Computed values

formula; symmetry; system; functional; remark; result
Ag5IrSc6; C2/m, #12; Sc_Ag^{×} (site 2 of 3), 36-atom host supercell, chemical potentials taken from the elemental phases; optPBE-vdW; doubtful: it includes the strain energy of another functional's geometry; formation energy 1.27 eV
FeAsO4; C2, #5; V_Fe^{×}, 24 atoms/cell; HSE06; doubtful; calculated widest gap near the Fermi level 2.487 eV
RhPd3Y2Ge4; P-4m2, #115; V_Pd^{×} (4-fold site), 40 atoms/cell; optB88-vdW; -; density of states within about 0.4 eV of the Fermi level 0.517 states/eV per atom
In3PAs2; Imm2, #44; -; SevenNet-0 (machine-learned potential); -; lowest optical phonon at the zone centre (negative if imaginary) 57.18 cm⁻¹